Calculated properties

GGA-PBE run on cubic AuNa7 (Fm-3m) finished: net magnetic moment = 0.00 μB/atom
r²SCAN run on orthorhombic Ca2F7U (Immm) (remark: the magnetic order is undecided) finished: net magnetic moment = 0.30 μB/atom
r2SCAN+D4 run on YCI (C2/m) finished: net magnetic moment = 0.00 μB/atom
r²SCAN run on CoMnO3 (C2/m) finished: net magnetic moment = 0.00 μB/atom; vs experiment: CoMnO3 (ilmenite, R-3): saturation moment per atom = 0.144 μB (extrapolated to 0 K and infinite field)
r2SCAN+rVV10 run on rhombohedral AgCl6Ta (R3) finished: net magnetic moment = 0.00 μB/atom
HSEsol run on tetragonal FHfKO2 (P4/mmm) finished: net magnetic moment = 0.00 μB/atom
r2SCAN+U run on rhombohedral FeO3Zn (R3) finished: net magnetic moment = 0.80 μB/atom
r²SCAN run on orthorhombic Ni2ReSi3Ta3 (Amm2) (remark: the magnetic order is undecided) finished: net magnetic moment = 0.03 μB/atom